DFT-HSE06 gives a defect pair of a La dopant on an Al site and a Ti dopant on an Al site in α-aluminum oxide a binding energy (positive if they attract) (Fermi level at the valence band's top) of -0.28 eV, a binding energy (positive if they attract) (Fermi level at mid-gap) of 0.33 eV, a binding energy (positive if they attract) (Fermi level at the conduction band's bottom) of 0.33 eV and a binding energy (positive if they attract) (between neutral defects) of 0.14 eV.
DFT-HSE06 predicts that a defect pair of a Sc dopant on a Hf site and a Sc dopant on a Hf site in baddeleyite-type hafnia has a binding energy (positive if they attract) (Fermi level at mid-gap) of -0.18 eV, a binding energy (positive if they attract) (Fermi level at the conduction band's bottom) of -0.18 eV and a binding energy (positive if they attract) (between neutral defects) of 1.21 eV.
DFT-HSE06 gives Be on Ga's site next to interstitial H in wurtzite GaN (P63mc) a binding energy (positive if they attract) (Be_Ga(-1) + H_i(+1) → Be_Ga–H_i(0)) of 1.82 eV.
DFT-HSE06 predicts that a defect pair of a Ga dopant on a Hf site and a Mg dopant on a Hf site in ordered Hf0.5Zr0.5O2 (No. 7) (atomically ordered alloy) has a binding energy (positive if they attract) (Fermi level at mid-gap) of -0.19 eV.
DFT-HSE06 predicts that a defect pair of an O dopant on a Se site and a Re dopant on a W site in 2H-tungsten diselenide (remark: the donor level of Re_W is probably too deep) has a binding energy (positive if they attract) (O_Se(0) + Re_W(+1) → O_Se–Re_W(+1)) of -0.28 eV, a binding energy (positive if they attract) (O_Se(0) + Re_W(0) → O_Se–Re_W(0)) of -0.13 eV and a binding energy (positive if they attract) (O_Se(0) + Re_W(-1) → O_Se–Re_W(-1)) of -0.15 eV.
DFT-r2SCAN gives N on O's site next to Ta on Zr's site in monoclinic ZrO2 (P21/c) a binding energy (positive if they attract) (N_O(+4) + Ta_Zr(+1) → N_O–Ta_Zr(+5)) of -0.74 eV, a binding energy (positive if they attract) (N_O(+2) + Ta_Zr(+1) → N_O–Ta_Zr(+3)) of -0.22 eV, a binding energy (positive if they attract) (N_O(-1) + Ta_Zr(+1) → N_O–Ta_Zr(0)) of 0.49 eV and a binding energy (positive if they attract) (N_O(-1) + Ta_Zr(0) → N_O–Ta_Zr(-1)) of 0.17 eV.
PBE0 predicts that a defect pair of a Ga dopant on an In site and a F interstitial in c-indium(III) oxide (remark: Ga_In–F_i(+1) can rearrange into a lower defect; Ga_In–F_i(+1) is lower with its parts further apart; Ga_In–F_i can rearrange into a lower defect; F_i(+1) can rearrange into a lower defect; F_i can rearrange into a lower defect) has a binding energy (positive if they attract) (Ga_In(0) + F_i(+1) → Ga_In–F_i(+1)) of 0.39 eV.
DFT-HSE06 predicts that a defect pair of an O vacancy and an O vacancy in rutile titania (remark: sensitive to the host's soft mode; v_O–v_O(+4) may not be converged) has a binding energy (positive if they attract) (Fermi level at the host's own trapped hole's level) of 0.20 eV and a binding energy (positive if they attract) (Fermi level at mid-gap) of 0.20 eV.
PBE0 predicts that a defect pair of a Ga dopant on a Si site and a Na interstitial in alpha-quartz silicon dioxide (No. 154) has a binding energy (positive if they attract) (Ga_Si(0) + Na_i(+1) → Ga_Si–Na_i(+1)) of 0.37 eV and a binding energy (positive if they attract) (Ga_Si(-1) + Na_i(+1) → Ga_Si–Na_i(0)) of 1.24 eV.
DFT-r2SCAN gives a defect pair of a Zn vacancy and a H interstitial in IGZO (No. 10) (atomically ordered alloy) a binding energy (positive if they attract) (v_Zn(-2) + H_i(+1) → v_Zn–H_i(-1)) of 2.33 eV.
DFT-HSE06 predicts that a defect pair of a B antisite on the N site and a C dopant on a N site in h-boron nitride (remark: B_N–C_N(+3) may not be converged; B_N(+1) may not be converged) has a binding energy (positive if they attract) (B_N(+1) + C_N(+1) + h⁺ → B_N–C_N(+3)) of 2.06 eV.
DFT-r2SCAN predicts that a defect pair of a F dopant on an O site and a La vacancy in hexagonal lanthana (remark: F_O–v_La can rearrange into a lower defect) has a binding energy (positive if they attract) (F_O(+1) + v_La(-3) → F_O–v_La(-2)) of 0.68 eV.
PBE0 predicts that B on Si's site next to P on Si's site in β-Si3N4 (P63/m) has a binding energy (positive if they attract) (B_Si(0) + P_Si(+1) → B_Si–P_Si(+1)) of 0.21 eV, a binding energy (positive if they attract) (B_Si(-1) + P_Si(+1) → B_Si–P_Si(0)) of 0.71 eV and a binding energy (positive if they attract) (B_Si(-1) + P_Si(-1) → B_Si–P_Si(-2)) of -0.11 eV.
DFT-HSE06 predicts that a defect pair of Sn on a lattice site and an O interstitial in diamond cubic silicon has a binding energy (positive if they attract) (Sn_Si(0) + O_i(0) → Sn_Si–O_i(0)) of -0.13 eV.
DFT-HSE06 gives a defect pair of a Ca dopant on an Al site and an O dopant on a N site in wurtzite aluminum nitride a binding energy (positive if they attract) (Ca_Al(0) + O_N(+1) → Ca_Al–O_N(+1)) of 0.94 eV and a binding energy (positive if they attract) (Ca_Al(-1) + O_N(+1) → Ca_Al–O_N(0)) of 1.45 eV.
DFT-r2SCAN predicts that a defect pair of an Al dopant on a Sn site and a N dopant on an O site in tetragonal rutile stannic oxide (remark: Al_Sn–N_O(+3) has rearranged away from the named sites; N_O(+4) may not be converged; the host may rearrange around N_O(+4)) has a binding energy (positive if they attract) (Al_Sn(-1) + N_O(+4) → Al_Sn–N_O(+3)) of 3.89 eV.